First-principles data

Calculations on Ag1 Au1 Sn8 (P2/c, No. 13) with DFT-r2SCAN yield a mean Ag–neighbor distance (8 nearest neighbors) of 2.914 Å.
With DFT-HSE06, we obtain for a P atom occupying a Ge lattice site (P(Ge)) in As2 Ge1 Te4 (R3̄m, No. 166) (1 in every 4 substituted) a computed largest eigenvalue gap in the neighborhood of the Fermi level of 0.277 eV and a computed HOMO-LUMO gap of 0.000 eV.